Calculated properties

According to HSE, a vanadium-for-aluminum substitution in wurtzite AlN (charge +1, spin 1/2, about Cs symmetry, nucleus: N with 1 V at 1.87 Å and 3 Al at 1.92 to 1.96 Å, 1.87 Å from the atom with the most spin) (remark: sensitive to the k-mesh) has an isotropic ¹⁴N hfcc of -4.18 MHz, a ¹⁴N anisotropic hyperfine constant b (A∥ = a + 2b) of 1.13 MHz, a ¹⁴N quadrupole coupling constant e²qQ/h of 0.36 MHz, an EFG asymmetry (Vxx − Vyy)/Vzz of 0.43, a Voronoi spin population of the atom of -0.011 electrons and a s-orbital spin population in the atom's PAW sphere of -0.002 electrons.
At the r2SCAN on HSE06 geometries level, the v_B-Si_B associate in h-BN (P63/mmc, No. 194) (at the measured lattice, charge -3, spin 1/2, about C1 symmetry, nucleus: N with 3 B at 1.44 to 1.47 Å, 3.27 Å from the atom with the most spin) (remark: in a test radical the isotropic part was over 25% off the all-electron value) shows an isotropic ¹⁴N hfcc of 7.12 MHz and a ¹⁴N anisotropic hyperfine constant b (A∥ = a + 2b) of 1.39 MHz.